First-principles data

Task: estimate the r²SCAN+rVV10 result for TaMnNi3Rh3 intermetallic (space group #38).
Answer: net moment 0.7 μB per atom

Task: estimate the HSE06 hybrid DFT result for the (100) surface of PtNi3 (space group I4/mmm) (7.2 Å film) (remark: doubtful: the cells may be in different spin or electronic states, so their differences needn't come from the stated change).
Answer: net moment 0.8 μB per atom